{"formula": "gas-phase dissociative ionization e⁻ + InMe(OtBu) → In(OtBu) + CH3⁺ + 2 e⁻", "xc": "r2SCAN-D4//ωB97X-D3(BJ)", "remark": "not checked against measurements", "0 K thermochemical threshold energy [eV]": 10.81}
{"formula": "gas-phase dissociative electron attachment e⁻ + GaMe(NH2)2 → GaMe(NH2)⁻ + NH2", "xc": "PBE0-D3(BJ)//ωB97X-D3(BJ)", "remark": "not checked against measurements", "0 K thermochemical threshold energy [eV]": 2.68}